{"compound": "In6S7", "space_group": "#11", "method": "DEVSIM, from AMSET on HSE06's bands", "remark": "with a gap too narrow to bar tunnelling", "on-current of the p-type transistor [μA/μm]": 610}